Computed values

formula, system, functional, remark, result
a 4-atom Au cluster on bare TiN(100), "lowest form found, unreacted with the surface", r2SCAN+rVV10, "this method missed its lab check; a larger cell may hold a lower, longer shape; the program warned about an electronic state", cluster binding energy per atom vs. separated adatoms on the surface (positive = bound) 0.24 eV; ΔE for detaching one adatom to infinite separation on the surface 0.62 eV
5-atom tantalum cluster on the (100) surface of copper, "lowest-energy structure found, unreacted with the surface", r2SCAN+rVV10, this method missed its lab check, cluster binding energy per atom vs. separated adatoms on the surface (positive = bound) 1.89 eV; ΔE for detaching one adatom to infinite separation on the surface 2.09 eV; energy per metal atom referenced to the bulk phase of the metal 1.82 eV; mean adsorption energy per atom relative to free atoms (positive = exothermic) 6.49 eV; fragmentation energy into adsorbed clusters of 3 and 2 atoms 2.70 eV